{"compound": "GeSiTe3", "space_group": "P-31m", "method": "r²SCAN+D4", "volume [Å³/atom]": 29}